Simulation summary

| Crystal | Symmetry | Theory | Average distance d_avg from Zr to the 3 nearest atoms [Å] | Average distance d_avg from Hf to the 3 nearest atoms [Å] |
|---|---|---|---|---|
| monoclinic HfZr₃O₂ | C2/m | r2SCAN | 2.294 | 2.268 |